Relaxed structures from a DFT study of interstitial O near the interface of amorphous HfO2 on amorphous Al2O3

They can include metastable forms and reference structures, such as a clean host or a free molecule. Learned potentials proposed many of the starting structures, and made any amorphous part.

A periodic cell (Al52Hf40O159), relaxed in r2SCAN:
251
Lattice="11 0 0 0 11 0 0 0 23.3476" pbc="T T T"
Al 7.768 5.733 0.044
Al 3.277 7.174 0.055
O 0.717 4.526 0.171
Hf 0.023 6.571 0.268
Hf 4.662 2.262 0.45
Hf 1.168 9.527 0.351
O 2.389 0.192 0.534
O 9.621 3.106 0.539
O 3.721 5.465 0.565
O 7.102 7.267 0.646
Hf 8.143 1.844 0.813
Hf 4.5 9.987 1.013
Hf 8.045 8.957 1.107
O 1.705 7.634 1.204
O 10.022 8.241 1.162
O 4.404 7.831 1.355
O 8.577 10.987 1.469
O 7.457 4.978 1.639
O 0.953 1.952 1.689
O 6.297 9.826 1.839
Hf 5.345 5.805 1.859
O 4.396 1.108 2.014
O 5.035 3.737 1.953
O 10.159 5.649 2.035
Hf 0.049 3.786 2.168
O 0.823 9.922 2.343
O 7.044 1.767 2.612
O 3.379 9.926 2.674
Hf 2.321 0.734 2.755
O 1.627 4.433 3.053
Hf 2.877 7.984 3.102
Hf 10.64 8.382 3.148
O 8.438 9.055 3.183
O 3.889 6.269 3.327
Hf 8.427 5.273 3.385
Hf 7.37 10.908 3.397
O 6.569 6.463 3.514
O 9.535 3.488 3.561
Hf 5.29 2.626 3.663
O 1.14 7.222 3.737
O 3.478 1.832 4.127
O 9.421 6.988 4.179
O 1.26 0.865 4.447
O 7.069 3.948 4.359
O 8.976 0.557 4.481
O 4.517 4.228 4.598
Hf 2.623 5.13 4.608
Hf 7.468 7.935 4.739
O 6.345 9.738 4.729
O 3.228 8.472 4.992
O 10.769 9.172 4.992
O 6.466 1.518 5.123
Hf 8.396 2.5 5.061
Hf 10.774 0.116 5.493
O 1.904 3.496 5.555
Hf 5.739 5.544 5.623
O 7.781 6.016 5.698
O 5.782 7.569 5.899
O 1.38 6.051 6.047
Hf 4.654 9.27 6.03
O 4.179 0.245 6.066
Hf 2.643 1.622 6.098
O 10.098 5.095 6.104
Hf 10.593 7.189 6.058
O 10.299 2.082 6.176
O 8.578 8.61 6.222
O 3.852 5.795 6.516
O 1.435 0.024 6.824
O 4.356 2.805 6.942
O 8.129 3.185 6.907
Hf 0.669 4.138 7.012
Hf 5.664 1.228 7.164
O 0.959 8.213 7.308
O 9.926 10.626 7.425
O 7.752 0.826 7.458
O 6.331 5.029 7.508
Hf 8.466 5.122 7.466
Hf 7.941 9.836 7.578
Hf 2.598 6.954 7.665
O 5.898 10.122 7.673
O 1.632 2.44 7.832
O 9.637 6.936 7.828
O 3.722 8.706 7.85
Hf 9.444 1.788 8.074
O 10.108 3.8 8.392
O 1.503 5.354 8.409
Hf 0.687 9.94 8.363
Hf 4.886 4.057 8.543
O 3.89 0.81 8.657
O 6.017 2.377 8.855
O 4.13 5.92 9.271
O 0.038 0.832 9.366
O 8.423 9.227 9.354
Hf 4.308 9.95 9.42
O 8.434 5.486 9.519
Hf 2.236 1.685 9.622
O 3.236 3.53 9.667
Hf 9.483 7.329 9.844
O 2.156 10.355 9.751
O 2.266 7.335 9.921
O 0.028 8.693 9.913
O 8.889 2.18 9.975
O 5.809 8.479 9.984
Hf 2.214 5.245 10.287
O 5.907 10.974 10.38
Hf 9.679 4.035 10.474
O 0.867 3.742 10.55
O 5.689 4.016 10.685
Hf 5.622 1.925 10.814
Hf 4.556 7.157 10.841
O 10.632 6.035 10.959
Hf 7.278 9.608 11.042
O 3.753 1.519 11.249
O 3.672 8.977 11.243
Hf 10.239 0.832 11.287
Hf 1.557 8.895 11.354
O 8.438 7.883 11.475
O 1.331 1.431 11.607
O 8.304 0.249 11.743
Al 6.65 4.813 11.865
O 6.206 6.53 11.931
O 8.362 4.444 11.959
O 3.231 5.965 11.982
O 10.22 2.695 12.088
O 0.014 10.107 12.103
Al 0.928 3.16 12.244
O 6.508 2.028 12.629
Al 2.789 1.182 12.734
Al 10.795 6.259 12.731
O 1.148 7.444 12.828
Al 7.528 7.337 12.944
O 6.847 9.09 12.965
O 0.706 4.769 13.102
O 2.14 10.45 13.238
Al 8.155 1.313 13.294
O 2.288 2.881 13.402
O 9.12 6.329 13.492
O 4.287 0.573 13.624
O 6.655 4.6 13.637
Al 2.748 6.598 13.623
O 9.857 0.731 13.67
Al 8.431 4.543 13.884
Al 0.362 10.669 13.878
O 3.534 8.184 14.026
Al 5.66 1.497 14.126
O 8.661 2.81 14.245
Al 3.586 9.996 14.289
O 4.383 5.864 14.362
O 7.057 0.451 14.496
Al 6.829 9.689 14.64
Al 1.58 4.063 14.714
O 6.784 7.294 14.696
Al 5.402 4.552 14.802
O 0.866 1.199 14.928
Al 10.229 2.106 14.918
Al 4.911 7.497 15.012
O 1.995 5.817 15.117
O 5.241 2.808 15.22
O 10.833 9.638 15.213
O 10.887 3.78 15.347
O 5.188 9.471 15.307
O 8.235 9.17 15.581
O 8.543 5.188 15.702
O 3.057 10.813 15.792
Al 8.215 7.316 15.881
Al 2.176 1.343 16.095
O 2.446 3.204 16.075
O 9.991 7.087 16.204
O 9.59 1.204 16.311
O 6.245 5.09 16.327
Al 9.307 10.405 16.328
Al 10.29 5.183 16.389
Al 0.061 8.458 16.502
O 4.323 7.237 16.678
Al 2.28 6.249 16.873
Al 4.312 10.375 17.038
Al 5.403 2.545 17.099
O 5.223 4.436 17.109
Al 7.787 4.591 17.236
O 1.62 7.919 17.171
O 5.182 0.862 17.27
O 7.207 2.857 17.275
O 0.708 5.49 17.38
Al 8.419 1.622 17.533
O 7.345 7.233 17.471
O 10.31 9.687 17.625
O 7.953 10.939 17.59
O 2.358 1.534 17.818
Al 5.591 7.635 17.819
Al 2.448 3.385 17.892
O 9.562 4.36 17.897
O 5.485 9.372 18.031
O 3.04 5.26 18.167
O 2.92 10.078 18.235
O 4.19 3.141 18.637
Al 4.717 4.995 18.732
Al 2.075 8.66 18.713
Al 6.871 10.21 18.731
O 1.058 3.52 19.018
O 7.544 5.093 18.963
O 9.028 2.046 19.112
Al 0.075 5.051 19.053
O 5.332 6.611 19.217
Al 7.947 6.935 19.246
Al 10.62 10.349 19.238
Al 2.605 0.495 19.311
O 9.674 6.829 19.486
O 7.626 8.826 19.53
O 0.767 0.6 19.599
Al 8.726 3.824 19.579
O 0.61 8.959 19.675
O 1.023 6.228 20.033
O 3.002 7.903 19.976
O 6.652 0.412 20.092
Al 0.894 2.27 20.247
O 2.625 1.926 20.433
O 5.279 4.472 20.404
O 9.371 10.771 20.385
Al 8.193 1.285 20.531
Al 3.855 3.153 20.481
Al 10.921 7.54 20.471
O 10.148 4.225 20.56
O 3.741 10.623 20.566
O 7.729 3.043 20.844
Al 2.607 6.296 20.801
O 7.267 6.946 21.022
Al 5.701 6.12 21.083
O 2.903 4.525 21.169
Al 7.233 8.689 21.24
Al 3.945 8.871 21.169
Al 5.249 0.284 21.27
O 5.014 2.229 21.463
O 5.641 9.347 21.537
Al 6.319 3.507 21.691
O 4.286 6.981 21.757
O 0.396 2.433 21.952
Al 9.502 10.642 22.135
O 0.011 8.086 22.175
O 8.448 1.037 22.303
Al 10.32 3.897 22.373
O 6.364 5.114 22.498
O 1.909 6.373 22.468
O 8.356 9.32 22.453
O 9.416 5.559 22.747
O 3.091 8.978 22.811
Al 2.469 4.582 22.948
O 0.047 10.959 22.876
O 5.167 0.367 23.049
Al 1.315 1.578 23.293
O 6.584 2.725 23.32
O 2.796 2.818 23.266

A periodic cell (Al52Hf40O159), relaxed in r2SCAN:
251
Lattice="11 0 0 0 11 0 0 0 23.3476" pbc="T T T"
Al 3.296 7.199 0.06
O 0.76 4.544 0.155
Hf 0.035 6.579 0.244
Hf 1.2 9.549 0.355
O 2.421 0.209 0.539
Hf 4.718 2.317 0.453
O 9.683 3.086 0.523
O 3.731 5.497 0.584
O 7.002 7.298 0.637
Hf 8.203 1.821 0.803
Hf 4.505 10.026 1.02
O 9.992 8.208 1.15
Hf 8.028 8.953 1.105
O 1.716 7.648 1.189
O 4.404 7.869 1.369
O 7.511 5.059 1.506
O 8.593 10.958 1.466
O 0.991 1.963 1.683
Hf 5.404 5.862 1.815
O 5.11 3.776 1.943
O 6.297 9.85 1.855
O 4.418 1.16 2.016
O 10.218 5.662 2.012
Hf 0.092 3.794 2.153
O 0.814 9.911 2.335
O 7.091 1.772 2.61
O 3.383 9.957 2.676
Hf 2.347 0.764 2.767
O 1.67 4.418 3.049
Hf 2.898 7.995 3.096
Hf 10.655 8.35 3.131
O 8.432 9.042 3.18
Hf 8.438 5.277 3.254
O 3.926 6.294 3.344
Hf 7.386 10.907 3.401
O 9.557 3.498 3.511
O 6.614 6.464 3.482
Hf 5.31 2.647 3.652
O 1.168 7.203 3.714
O 3.493 1.846 4.136
O 9.411 6.959 4.168
O 7.105 3.984 4.312
O 1.265 0.878 4.449
O 8.984 0.578 4.479
O 4.524 4.223 4.614
Hf 2.628 5.155 4.609
Hf 7.468 7.927 4.741
O 6.377 9.762 4.768
Hf 8.409 2.535 5.031
O 3.205 8.531 4.978
O 10.762 9.164 4.966
O 6.468 1.56 5.127
Hf 10.772 0.107 5.478
O 1.911 3.51 5.566
Hf 5.723 5.554 5.638
O 7.741 6.067 5.781
O 5.745 7.581 5.847
O 1.33 6.044 6.038
Hf 4.64 9.28 6.032
O 4.184 0.263 6.071
Hf 2.635 1.631 6.098
O 10.052 5.075 6.11
Hf 10.533 7.169 6.062
O 10.299 2.097 6.179
O 8.591 8.599 6.226
O 3.818 5.85 6.474
O 1.425 0.015 6.82
O 8.097 3.173 6.894
O 4.341 2.81 6.985
Hf 0.63 4.119 6.997
Hf 5.659 1.24 7.169
O 0.916 8.204 7.3
O 9.905 10.627 7.399
O 7.729 0.818 7.488
O 6.275 5.001 7.521
Hf 8.422 5.108 7.479
Hf 7.924 9.831 7.574
Hf 2.55 6.946 7.651
O 5.88 10.116 7.692
O 1.604 2.423 7.83
O 9.611 6.909 7.847
O 3.701 8.688 7.844
Hf 9.423 1.794 8.07
Hf 0.652 9.932 8.346
O 10.064 3.8 8.411
O 1.494 5.322 8.39
Hf 4.867 4.03 8.602
O 3.869 0.792 8.661
O 6 2.358 8.906
O 4.108 5.9 9.283
O 10.994 0.814 9.36
O 8.396 9.235 9.362
Hf 4.289 9.93 9.41
O 8.376 5.474 9.536
Hf 2.209 1.654 9.607
O 3.184 3.507 9.687
O 2.122 10.339 9.734
Hf 9.442 7.318 9.846
O 2.206 7.303 9.915
O 10.989 8.684 9.905
O 8.851 2.169 9.982
O 5.803 8.444 10.01
Hf 2.164 5.223 10.281
O 5.868 10.94 10.416
O 0.78 3.753 10.535
Hf 9.581 4.033 10.505
O 5.617 3.984 10.773
Hf 4.537 7.125 10.848
Hf 5.595 1.892 10.853
O 10.551 6.032 10.981
Hf 7.253 9.588 11.057
O 3.72 1.48 11.249
O 3.637 8.949 11.197
Hf 10.197 0.818 11.278
Hf 1.524 8.876 11.326
O 8.392 7.855 11.481
O 1.285 1.423 11.585
O 8.258 0.249 11.766
O 8.252 4.414 12.034
Al 6.522 4.744 12.033
O 3.204 5.936 11.98
O 6.148 6.488 12.013
O 10.163 2.669 12.109
O 10.981 10.095 12.101
Al 0.872 3.151 12.208
Al 2.739 1.19 12.727
O 6.475 2.049 12.678
Al 10.75 6.251 12.746
O 1.116 7.434 12.814
Al 7.512 7.302 12.952
O 6.855 9.07 13.005
O 0.633 4.746 13.07
O 2.125 10.435 13.219
Al 8.127 1.305 13.317
O 2.251 2.899 13.343
O 9.078 6.31 13.54
Al 2.724 6.601 13.588
O 4.252 0.613 13.653
O 9.822 0.704 13.693
O 6.583 4.569 13.828
O 3.583 8.192 13.88
Al 0.333 10.642 13.872
Al 8.371 4.513 13.96
Al 5.63 1.53 14.169
O 8.631 2.779 14.29
Al 3.573 9.998 14.252
O 4.377 5.841 14.403
O 7.014 0.451 14.531
Al 1.529 4.067 14.652
O 6.765 7.26 14.716
Al 6.834 9.687 14.671
O 0.902 1.184 14.86
Al 10.245 2.098 14.879
Al 4.931 7.509 14.889
O 1.927 5.813 15.024
Al 5.378 4.598 15.086
O 10.789 9.636 15.226
O 10.838 3.788 15.325
O 5.187 9.412 15.321
O 5.225 2.795 15.352
O 8.179 9.167 15.693
O 8.41 5.166 15.771
O 3.094 10.777 15.797
Al 8.195 7.266 15.889
O 2.42 3.201 15.984
Al 2.202 1.33 16.051
O 9.961 7.058 16.194
O 9.733 1.23 16.331
Al 10.227 5.153 16.412
O 3.972 7.106 16.38
Al 9.285 10.444 16.377
Al 0.005 8.453 16.521
Al 2.23 6.253 16.763
O 5.787 4.811 16.885
Al 4.276 10.143 17.046
Al 5.505 2.57 17.138
O 1.569 7.919 17.142
O 0.696 5.493 17.334
O 5.287 0.835 17.357
O 7.273 2.9 17.411
Al 7.611 4.775 17.362
O 4.206 8.091 17.418
Al 8.641 1.796 17.547
O 7.375 6.976 17.467
O 8.006 0.143 17.593
O 10.274 9.686 17.65
O 2.443 1.57 17.762
Al 2.511 3.412 17.79
O 9.547 4.367 17.925
O 3.147 5.226 17.942
O 5.6 9.616 18.206
Al 6.033 7.949 18.313
O 2.91 10.143 18.257
Al 6.502 0.033 18.408
O 4.364 3.206 18.424
Al 4.858 5.066 18.47
Al 2.221 8.618 18.64
O 1.134 3.57 18.943
Al 0.16 5.101 19.043
O 9.205 2.046 19.176
O 7.636 5.08 19.167
Al 10.699 10.355 19.237
Al 2.628 0.55 19.293
O 5.399 6.608 19.276
Al 8.107 6.79 19.438
O 9.826 6.789 19.548
O 7.436 8.464 19.479
O 0.802 0.661 19.596
Al 8.85 3.805 19.611
O 0.725 8.979 19.62
O 1.187 6.265 19.959
O 3.072 7.963 20.018
O 6.667 0.596 20.084
Al 0.945 2.354 20.212
O 2.707 2.045 20.304
O 5.362 4.434 20.264
Al 3.96 3.241 20.401
O 9.392 10.675 20.366
Al 8.303 1.264 20.547
Al 0.095 7.576 20.461
O 10.292 4.226 20.559
O 3.762 10.707 20.582
Al 2.726 6.347 20.821
O 7.87 3.036 20.898
Al 5.699 6.059 21.061
O 3.011 4.573 21.164
Al 7.22 8.649 21.22
Al 3.972 8.956 21.183
Al 5.277 0.345 21.285
O 7.35 6.854 21.29
O 5.033 2.268 21.454
O 5.678 9.411 21.505
Al 6.389 3.463 21.654
O 4.341 6.994 21.78
O 0.479 2.441 21.939
Al 9.545 10.558 22.123
O 0.063 8.133 22.159
O 8.516 0.974 22.303
Al 10.375 3.896 22.377
O 1.939 6.396 22.447
O 8.356 9.272 22.434
O 6.272 5.035 22.489
O 9.443 5.565 22.716
O 3.131 9.009 22.816
Al 2.517 4.604 22.934
O 0.074 10.949 22.86
O 5.184 0.401 23.057
Al 7.721 5.855 23.174
Al 1.373 1.604 23.291
O 6.656 2.678 23.292
O 2.842 2.841 23.263

A periodic cell (Al52Hf40O159, charge -1, net moment 1 μB), relaxed in r2SCAN:
251
Lattice="11 0 0 0 11 0 0 0 23.3476" pbc="T T T"
Al 3.326 7.185 0.032
O 0.79 4.533 0.148
Hf 0.075 6.558 0.29
Hf 1.232 9.536 0.339
Hf 4.715 2.284 0.439
O 2.445 0.198 0.525
O 9.711 3.062 0.52
O 3.752 5.481 0.546
O 7.067 7.263 0.685
Hf 8.218 1.811 0.831
Hf 4.522 9.997 1.005
Hf 8.05 8.938 1.109
O 1.766 7.636 1.153
O 10.011 8.184 1.166
O 4.436 7.855 1.33
O 8.626 10.952 1.493
O 7.562 5.002 1.57
O 1.012 1.948 1.682
Hf 5.426 5.822 1.788
O 6.319 9.847 1.816
O 5.107 3.761 1.944
O 4.43 1.146 2.021
O 10.241 5.637 2.021
Hf 0.096 3.773 2.17
O 0.84 9.888 2.32
O 7.097 1.765 2.623
O 3.404 9.939 2.661
Hf 2.361 0.749 2.772
O 1.669 4.407 3.056
Hf 2.901 7.975 3.063
Hf 10.652 8.371 3.15
O 8.427 9.032 3.185
Hf 8.439 5.257 3.329
O 3.914 6.271 3.302
Hf 7.38 10.896 3.397
O 9.564 3.472 3.533
O 6.603 6.445 3.476
Hf 5.305 2.646 3.66
O 1.161 7.197 3.656
O 3.474 1.868 4.124
O 9.405 6.959 4.172
O 7.098 3.959 4.329
O 1.256 0.868 4.439
O 8.968 0.559 4.487
O 4.513 4.228 4.623
Hf 2.616 5.17 4.615
Hf 7.431 7.922 4.733
O 6.312 9.733 4.686
O 3.162 8.508 4.949
Hf 8.393 2.507 5.049
O 10.741 9.169 4.974
O 6.458 1.537 5.132
Hf 10.762 0.115 5.489
O 1.898 3.525 5.572
Hf 5.684 5.554 5.674
O 7.72 6.05 5.77
O 5.719 7.582 5.838
O 4.16 0.271 6.021
O 1.273 6.072 6.018
Hf 4.605 9.289 5.981
Hf 2.633 1.647 6.108
O 10.024 5.067 6.126
Hf 10.446 7.171 6.076
O 10.268 2.083 6.188
O 8.536 8.607 6.228
O 3.775 5.896 6.457
O 1.4 0.027 6.822
O 8.068 3.156 6.909
O 4.332 2.82 7.016
Hf 0.631 4.128 7.02
Hf 5.623 1.238 7.186
O 0.823 8.223 7.286
O 9.864 10.627 7.395
O 7.692 0.81 7.549
O 6.246 5.01 7.544
Hf 8.393 5.087 7.495
Hf 2.451 6.991 7.605
Hf 7.878 9.819 7.625
O 5.843 10.098 7.61
O 1.59 2.419 7.829
O 3.634 8.698 7.772
O 9.536 6.904 7.851
Hf 9.395 1.786 8.091
O 10.065 3.8 8.413
O 1.605 5.272 8.36
Hf 0.603 9.957 8.352
O 3.854 0.742 8.59
Hf 4.889 4.045 8.72
O 5.987 2.338 8.928
O 10.946 0.814 9.362
O 8.318 9.243 9.411
Hf 4.28 9.859 9.355
O 8.36 5.439 9.545
O 4.193 5.894 9.516
Hf 2.262 1.641 9.576
O 3.185 3.497 9.703
O 2.093 10.334 9.714
O 2.028 7.301 9.808
Hf 9.377 7.338 9.848
O 5.76 8.385 9.831
O 10.904 8.735 9.9
O 8.843 2.207 9.999
Hf 2.265 5.319 10.3
O 5.883 10.891 10.295
O 0.801 3.88 10.541
Hf 9.625 4.067 10.513
O 5.666 3.913 10.803
Hf 5.702 1.8 10.871
O 10.479 6.093 11.022
Hf 4.742 7.213 11.07
O 3.557 8.911 11.13
O 3.797 1.447 11.2
Hf 7.158 9.548 11.194
Hf 10.156 0.841 11.282
Hf 1.468 8.858 11.277
O 8.262 7.77 11.415
O 1.338 1.459 11.523
O 8.183 0.312 11.739
Al 6.58 4.672 12.049
O 10.224 2.679 12.104
O 8.301 4.371 12.076
O 3.207 6.091 12.068
O 6.269 6.408 12.123
O 10.987 10.129 12.082
Al 0.928 3.173 12.157
O 5.493 8.964 12.388
Al 2.783 1.19 12.673
O 6.479 2.062 12.739
Al 10.766 6.258 12.767
O 1.092 7.48 12.846
Al 7.622 7.297 13.039
O 0.672 4.76 13.058
O 7.559 9.123 13.24
O 2.155 10.452 13.198
Al 8.1 1.278 13.347
O 2.288 2.909 13.321
O 4.272 0.648 13.623
O 9.109 6.284 13.572
O 9.806 0.7 13.666
Al 2.69 6.695 13.695
O 6.573 4.532 13.845
Al 0.345 10.65 13.846
Al 8.371 4.491 13.974
Al 5.627 1.537 14.218
Al 3.616 10.029 14.236
O 8.623 2.763 14.309
O 3.455 8.209 14.28
O 7.014 0.462 14.595
Al 1.508 4.067 14.606
O 4.329 5.917 14.633
O 0.886 1.21 14.817
O 6.791 7.326 14.784
Al 6.923 9.681 14.779
Al 10.232 2.077 14.856
Al 5.354 4.583 15.063
O 1.802 5.84 15.055
Al 4.959 7.566 15.163
O 10.807 9.668 15.208
O 10.823 3.783 15.28
O 5.215 9.531 15.345
O 5.167 2.791 15.396
O 8.37 5.162 15.784
O 3.126 10.898 15.752
Al 8.234 7.267 15.944
O 8.176 9.186 15.934
Al 2.17 1.383 16.009
O 2.362 3.238 15.986
O 9.999 7.066 16.155
O 9.749 1.275 16.355
Al 10.098 4.987 16.418
Al 10.97 8.508 16.487
Al 9.242 10.532 16.508
O 5.784 4.821 16.817
Al 1.814 6.203 16.772
O 4.869 7.368 16.937
Al 4.329 10.365 16.979
O 1.554 7.917 17.146
Al 5.424 2.653 17.22
Al 7.558 4.7 17.408
O 5.243 0.893 17.472
O 7.151 2.88 17.508
O 0.417 5.452 17.474
O 8.021 0.276 17.645
Al 8.711 2.005 17.576
O 7.543 6.897 17.553
O 2.426 1.562 17.73
O 9.374 3.915 17.733
O 3.027 5.359 17.693
O 10.333 9.741 17.677
Al 2.545 3.408 17.792
Al 4.701 5.824 17.829
O 5.594 9.58 18.042
Al 6.16 7.949 18.21
O 2.961 10.085 18.166
Al 6.517 0.01 18.415
O 4.266 3.313 18.425
Al 2.154 8.651 18.668
O 1.214 3.615 18.998
Al 2.705 0.539 19.248
Al 0.238 5.127 19.229
O 7.793 5.059 19.182
O 5.446 6.619 19.25
O 9.23 1.985 19.269
Al 10.718 10.406 19.274
Al 8.161 6.79 19.432
O 7.487 8.515 19.43
O 0.884 0.656 19.611
O 9.889 6.785 19.612
Al 8.866 3.731 19.663
O 0.738 9.017 19.676
O 3.16 7.952 19.909
O 1.27 6.346 19.955
O 6.684 0.55 20.1
Al 1.081 2.337 20.229
O 2.827 2.037 20.264
Al 4.098 3.297 20.31
O 5.538 4.367 20.431
O 9.425 10.649 20.416
Al 0.13 7.607 20.521
O 3.809 10.668 20.514
Al 8.302 1.228 20.598
O 10.316 4.259 20.554
Al 2.821 6.352 20.808
O 7.952 3.019 21.02
Al 5.768 6.012 21.036
O 3.06 4.575 21.106
Al 4.032 8.925 21.137
O 7.376 6.864 21.215
Al 7.252 8.65 21.182
Al 5.282 0.357 21.281
O 5.07 2.232 21.466
O 5.712 9.399 21.5
Al 6.428 3.478 21.721
O 4.379 6.986 21.732
O 0.518 2.446 21.919
O 0.11 8.153 22.206
Al 9.56 10.533 22.168
O 8.492 0.915 22.351
Al 10.395 3.885 22.388
O 1.969 6.38 22.411
O 8.382 9.229 22.436
O 6.334 5.078 22.601
O 9.483 5.556 22.731
O 3.153 8.991 22.762
Al 2.547 4.588 22.886
O 0.094 10.96 22.878
O 5.176 0.374 23.051
O 2.848 2.83 23.242
Al 1.386 1.593 23.294
O 6.658 2.665 23.344
Al 7.791 5.805 23.282
